orthorhombic ordered Sn₀.₂₅Ge₀.₇₅Te (Pmn2₁), (010) surface plane, Ge termination above SnTe₄; r2SCAN+rVV10; outward shift δz of outer Ge atoms with respect to mid-slab -0.45 Å